Formula	Space group	Functional	Result
Ba4BiTe2	I41/amd	r2SCAN+rVV10	minimum Ba–Te interatomic distance 3.41 angstrom; minimum Ba–Bi interatomic distance 3.51 angstrom
LuLi₃S₃	R-3, rhombohedral	r2SCAN meta-GGA	minimum Li–S interatomic distance 2.40 angstrom; minimum Lu–S interatomic distance 2.68 angstrom
RbPO3	P21/c	r2SCAN meta-GGA	minimum P–O interatomic distance 1.49 angstrom; minimum Rb–O interatomic distance 2.85 angstrom
Ag₂Cs₃O₄	Cmcm, orthorhombic	r2SCAN meta-GGA	minimum Ag–O interatomic distance 2.01 angstrom; minimum Cs–O interatomic distance 2.90 angstrom
Au₁₄CuSi	Amm2, orthorhombic	r2SCAN meta-GGA	minimum Au–Si interatomic distance 2.53 angstrom; minimum Cu–Au interatomic distance 2.77 angstrom; shortest Au–Au distance 2.82 angstrom
ZrPSe	Immm, orthorhombic	r2SCAN meta-GGA	shortest P–P distance 2.30 angstrom; minimum Zr–Se interatomic distance 2.75 angstrom
InYSeS	P-6m2, hexagonal	r2SCAN+rVV10	minimum Y–S interatomic distance 2.75 angstrom; minimum Y–Se interatomic distance 2.85 angstrom; minimum In–S interatomic distance 3.20 angstrom; minimum In–Se interatomic distance 3.24 angstrom
PtNi₂Ge	I4/mcm, tetragonal	r2SCAN meta-GGA	minimum Ni–Ge interatomic distance 2.41 angstrom; minimum Pt–Ge interatomic distance 2.60 angstrom